DFT results

Compound & Space group & System & Theory & Remark & Result \\
\hline
Al0.746Ni0.254 & No. 225 & randomly substituted solid solution & r2SCAN & - & mean nearest-neighbour Ni–Ni distance 2.79 Å; mean nearest-neighbour Ni–Al distance 2.61 Å; mean nearest-neighbour Al–Al distance 2.75 Å \\
zircon-type HoAsO4 & - & substitutional N impurity at the O site & HSE06 & 4f levels left out & (0/-) defect level above the top of the valence band 2.93 eV; (0/-) defect level below the bottom of the conduction band 3.14 eV \\
ErMgPd (10-10) surface & No. 189 & outermost layer Er, subsurface Pd & r2SCAN & - & γ_surf 1.24 J/m² \\
RbPaOBr4 & No. 12 & - & r2SCAN+rVV10 & - & geometric thickness of one layer (without vdW radii) 3.82 Å; basal spacing of the crystal 6.38 Å; closest interlayer contact distance 3.89 Å \\
MgCdTe2 & P3m1 & (10-10) surface, ending in CdTe over MgTe, from the bulk band edges & r2SCAN+rVV10 & - & CBM depth below vacuum 4.02 eV \\
YAG (Y3Al5O12) & - & missing Al atom, site 24d at 0.38 0 0.25, in the growth that favours it most & r2SCAN with HSE06 band edges & - & formation energy (E_F = E_g/2) 3.21 eV \\
zinc-blende SiGe & - & complex formed by a missing Si atom and a substitutional Sb impurity at the Si site, an ordered alloy & r2SCAN & Sb_Si–v_Si(-2) can rearrange into a lower defect; Sb_Si–v_Si can rearrange into a lower defect & binding energy of the complex (Sb_Si^• + v_Si′′′ → (Sb_Si–v_Si)′′, positive if bound) 1.08 eV \\
Ce3Ni2B2N3 & I4/mmm & (001) surface, ending in N over Ce and, on the other side, ending in CeN over N & r2SCAN & - & average surface formation energy 0.97 J/m²; average of the principal surface stresses (mean of both faces, tension positive) 1.8 N/m \\
ferroelectric orthorhombic HfO2 & - & complex formed by a substitutional Si impurity at the Hf site and a substitutional La impurity at the Hf site & HSE06 & the host may rearrange around La_Hf–Si_Hf(+2); the host may rearrange around La_Hf(+1) & binding energy of the complex (La_Hf^• + Si_Hf^• → (La_Hf–Si_Hf)^••, positive if bound) 0.50 eV \\
ZnMo2O7 & P21 & F on O's site, site 2a at 0.25 0.79 0.41, in the growth that favours it most & r2SCAN with HSE06 band edges & - & E_f(q = +1, E_F = E_VBM) -2.23 eV; E_f(q = 0, E_F = E_VBM) 1.28 eV; E_f(q = -1, E_F = E_VBM) 5.88 eV \\
MgMn3Ru3As4 (10-10) surface & No. 187 & outermost layer Mg, subsurface 2 Ru and, on the other side, outermost layer Mn, subsurface 2 As & r2SCAN & - & average surface formation energy 1.46 J/m²; average of the principal surface stresses (mean of both faces, tension positive) 1.2 N/m \\
CrNiAs2 (110) surface & No. 58 & outermost layer As, subsurface 2 Cr & r2SCAN & - & work function φ 4.38 eV \\
YMgCu2 (10-11) surface & No. 194 & outermost layer a half-occupied layer of Mg, subsurface Y & r2SCAN & - & direction-averaged surface stress (tensile positive) 1.0 N/m \\
Sr7Hf(BO3)6 & R-3 & interstitial O & r2SCAN with HSE06 band edges & further charges may be stable & (0/-) defect level above the top of the valence band 2.19 eV; (0/-) defect level below the bottom of the conduction band 3.93 eV; (-/2-) defect level above the top of the valence band 2.69 eV; (-/2-) defect level below the bottom of the conduction band 3.44 eV \\
HgCd3Se4 & No. 215 & Hg-on-Cd antisite & DD-RSH-CAM & further charges may be stable & (2+/0) defect level above the top of the valence band 0.00 eV; (2+/0) defect level below the bottom of the conduction band 1.44 eV \\
Ti6Ge5 (010) surface & No. 72 & outermost layer a half-occupied layer of Ge, subsurface Ti & r2SCAN & - & shift of the outer Ge atoms toward the vacuum, relative to the slab midplane -0.44 Å \\